{"compound": "MgGa2SiN4", "space_group": "I-42m", "system": "P on Si's site", "method": "hybrid DFT (HSE06)", "(+1/0) charge transition level above the VBM [eV]": 4.15, "(+1/0) charge transition level below the CBM [eV]": 0.05}
{"compound": "indium gallium oxide (InGa7O12)", "space_group": "#2", "system": "O vacancy, 2i Wyckoff site with reduced coordinates (0.06, 0.27, 0.04)", "method": "r2SCAN with HSE06 band edges", "remark": "further charges may be stable", "(+2/0) charge transition level above the VBM [eV]": 2.52, "(+2/0) charge transition level below the CBM [eV]": 1.41}
{"compound": "MgGa2GeN4", "space_group": "I-42m", "system": "Ge vacancy", "method": "hybrid DFT (HSE06)", "remark": "further charges may be stable", "(+1/0) charge transition level above the VBM [eV]": 2.06, "(+1/0) charge transition level below the CBM [eV]": 1.37, "(0/−1) charge transition level above the VBM [eV]": 2.58, "(0/−1) charge transition level below the CBM [eV]": 0.85, "(−1/−2) charge transition level above the VBM [eV]": 2.92, "(−1/−2) charge transition level below the CBM [eV]": 0.51}
{"compound": "CuAu-ordered InGaP2", "space_group": "P-4m2", "system": "Cr on Ga's site", "method": "hybrid DFT (HSE06)", "(+1/0) charge transition level above the VBM [eV]": 0.07, "(+1/0) charge transition level below the CBM [eV]": 1.69, "(0/−1) charge transition level above the VBM [eV]": 0.72, "(0/−1) charge transition level below the CBM [eV]": 1.04}
{"compound": "rhombohedral SmOF", "system": "O vacancy", "method": "hybrid DFT (HSE06)", "remark": "further charges may be stable; 4f levels left out", "(+2/+1) charge transition level above the VBM [eV]": 4.02, "(+2/+1) charge transition level below the CBM [eV]": 2.22, "(+1/0) charge transition level above the VBM [eV]": 4.56, "(+1/0) charge transition level below the CBM [eV]": 1.68, "(0/−1) charge transition level above the VBM [eV]": 5.62, "(0/−1) charge transition level below the CBM [eV]": 0.62}
{"compound": "Ca2B6O11", "space_group": "#14", "system": "F incorporated on the O sublattice, 4e (0.07, 0.2, 0.15)", "method": "r2SCAN with HSE06 band edges", "(+1/−1) charge transition level above the VBM [eV]": 5.27, "(+1/−1) charge transition level below the CBM [eV]": 2.25}
{"compound": "barium strontium fluoride (BaSr3F8)", "space_group": "#221", "system": "Li incorporated on the Sr sublattice", "method": "r2SCAN with HSE06 band edges", "(+1/0) charge transition level above the VBM [eV]": 1.17, "(+1/0) charge transition level below the CBM [eV]": 7.46, "(0/−1) charge transition level above the VBM [eV]": 1.38, "(0/−1) charge transition level below the CBM [eV]": 7.24}
{"compound": "cubic BAs", "space_group": "F-43m", "system": "vacancy of As next to a vacancy of B", "method": "hybrid DFT (HSE06)", "remark": "v_As–v_B(-1) can rearrange into a lower defect; v_As–v_B(-2) can rearrange into a lower defect; v_As–v_B can rearrange into a lower defect", "(−1/−2) charge transition level above the VBM [eV]": 1.16, "(−1/−2) charge transition level below the CBM [eV]": 0.66}